rev-vdW-DF2 gives the band of the symmetric C-H stretch of CH3 bonded to N (3 modes per cell) at the reacting site after the step O-H* + Hf(NEtMe)4 → O-Hf(NEtMe)3* + HNEtMe on amorphous SiO2 surface carrying 4.1 × 10¹⁴ OH/cm² (1.5 nm² per periodic cell) (remark: not checked against measurements; one small patch, and a learned potential made the glass; the product may have lower forms) an IR band intensity per simulation cell (electric field along the surface normal) of 80 km/mol.

PBEsol gives the band of the rock of SiH3 bonded to Ge (2 modes per cell) at the reacting site after the step Si2H6(g) → SiH3* + SiH3* (at neighbouring atoms of two dimers in one row (bare Si and bare Ge)) on H/Si(001)-(2×1) (fully covered apart from the reacting sites) (2.4 nm² per periodic cell) (remark: not checked against measurements; the product may have lower forms; rough, from few k-points) an absolute IR intensity A per cell (E ∥ surface, both directions summed) of 22 km/mol.

r2SCAN+rVV10 predicts that the band of the O-H stretch of hydrogen-bonded OH bonded to two Al (one mode per cell) at the reacting site before the step O-H* + SiMe3(NMe2) → O-SiMe3* + HNMe2 on hydroxyl-covered (0001) face of alpha-Al2O3 with 15.3 bridged OH groups/nm² (1.4 nm² per periodic cell) (remark: not checked against measurements) has an IR band intensity per simulation cell (electric field along the surface normal) of 0.3 km/mol.

rev-vdW-DF2 predicts that the band of the antisymmetric C-H stretch of CH2 bonded to C and N (one mode per cell) at the reacting site after the step Hf(NEtMe)4 → Hf(NEtMe)3* + NEtMe* on bare β-Si3N4(0001) (1.5 nm² cell) (remark: not checked against measurements; the product may have lower forms) has an IR band intensity per simulation cell (electric field along the surface normal) of 20 km/mol.

r2SCAN+rVV10 predicts that the band of the Al-N stretch of NH2 bonded to Al (mixed with the motion of the slab's own bonds; the lower in wavenumber of 2 such; 2 modes per cell) at the reacting site before the step N-H* + MoO2Cl2 → N-MoO2Cl* + HCl on (10-10) surface of AlN with one NH2 group bonded to each outermost aluminum and one hydrogen atom to each outermost nitrogen (0.9 nm² per periodic cell) (remark: not checked against measurements) has an IR band intensity per simulation cell (electric field along the surface normal) of 1.8 km/mol.

r2SCAN+rVV10 gives the band of the symmetric C-H stretch of CH3 bonded to C (one mode per cell) at the reacting site before the step Et* + H* → C2H6 (earlier: C2H6 dissociates at a bond to H) on clean Ru(0001) (1.0 nm² per periodic cell) (remark: not checked against measurements) an IR band intensity per simulation cell (electric field along the surface normal) of 5.3 km/mol.

PBEsol predicts that the band of the umbrella of GeH3 bonded to Ge (one mode per cell) at the reacting site before the step GeH3* → GeH* + H2(g) (at the two atoms of one dimer (Ge-GeH3 and Ge-H)) on H/Ge(001)-(2×1) (fully covered apart from the reacting sites) (2.6 nm² per periodic cell) (remark: not checked against measurements) has an IR band intensity per simulation cell (electric field along the surface normal) of 93 km/mol.